Calculated properties

| crystal | system | method | remark | stable charge across the gap of Si [e] |
|---|---|---|---|---|
| SiO2 on a Si(110) substrate | Si dangling bond (backed by three Si, a centre of the Pb family) near the interface, 0.8 Å from interface 2 on the Si side | TASK | one site in one model; shallow levels aren't counted | 0.00 |
| O interstitial near the Si(001) interface with Si4O5N2 | 0.5 Å into the Si from interface 2, bonded to 2 Si at charge 0 | DFT-HSE06 | one site in one model; shallow levels aren't counted | 0.00 |
| a Si dangling bond (backed by two Si and one O) with added H near the interface of HfO2/SiO2 on Si(001) | 0.5 Å into the Si from interface 4, the lower (001) face of Si against SiO2 | DFT-HSE06 | one site in one model; shallow levels aren't counted; a lower structure may be missing | 0.00 |
| a Si dangling bond (backed by three Si) with added Cl near the interface of HfO2 on Si(001) | 0.6 Å into the Si from interface 1, the upper (001) face of Si against HfO2 | HISS | one site in one model; shallow levels aren't counted; a lower structure may be missing | 0.00 |
| near-interface N dangling-bond defect (N bonded to two Si) with additional H in Si3N4/Si(001) | 0.1 Å from interface 2 on the Si side | DFT-HSE06 | one site in one model; shallow levels aren't counted; a lower structure may be missing | 0.00 |
| an N dangling bond (backed by two Si) with added H near the interface of Si2N2O on Si(001) | 4.7 Å into the amorphous Si2N2O from interface 2 | HISS | one site in one model; shallow levels aren't counted; a lower structure may be missing | 0.00 |